Within r2SCAN meta-GGA, an In atom (bonded to 5 O at 2.08 to 2.22 Å) in amorphous In-Zn-O with In:Zn = 1:5 (defect-free, quenched sample 1) (remark: such values missed their lab check, which had only other elements; a learned potential made the glass) is found to have a QCC C_Q for In-115 of 288 MHz and a η (EFG) of 0.33.